Calculated properties

crystal	space group	functional	result
tetragonal Lu$_{5}$Ge$_{3}$	I4/mcm, #140	r²SCAN	calculated density 10.07 g cm⁻³; signed distance to the hull of all other phases (positive above) 108 meV/atom; cohesive energy E$_{c}$ 4.92 eV/atom; DOS at the Fermi level 0.59 per eV per atom
orthorhombic CdBeTe$_{2}$	Pca2$_{1}$, #29	r2SCAN+rVV10	shear modulus μ 24 GPa; modulus of elasticity in tension 62 GPa
hexagonal Ba$_{3}$Ni$_{2}$PdO$_{9}$	P6$_{3}$/mmc, #194	r2SCAN+U	ΔH$_{f}$ -1.82 eV/atom
tetragonal Rh$_{3}$Al$_{2}$	I4/mmm, #139	r²SCAN	ΔH$_{f}$ -0.89 eV/atom
tetragonal Ag$_{3}$Mg$_{8}$InGa$_{4}$Se$_{16}$	P-4m2, #115	HSEsol	magnetic moment per atom 0.00 μ_B/atom
cubic La$_{4}$Pd$_{6}$O$_{19}$	I23, #197	r²SCAN	K$_{0}$ 141 GPa
rhombohedral BeWN$_{2}$	R3m, #160	TASK	calculated offset of the lowest direct gap above the band gap from the TASK meta-GGA 0.12 eV
ferroelectric LiNbO$_{3}$	-	r²SCAN	STH binding energy 0.73 eV; energy of the self-trapped hole level above the valence band maximum 2.09 eV